Simulation summary

Within hybrid DFT (HSE06), I on Ge's site in diamond-cubic Ge [Fd-3m] is found to have a distance from the I atom to its nearest neighbour, Ge (charge -1) of 2.70 Å and a displacement of the I atom from the lattice site (charge -1) of 1.03 Å.